First-principles data

The (110) surface of Sc-Ag compound ScAg$_4$ (No. 87) (film thickness 9.2 Å) was studied in hybrid DFT (HSE06), where its theoretical band gap equals 0.00 eV.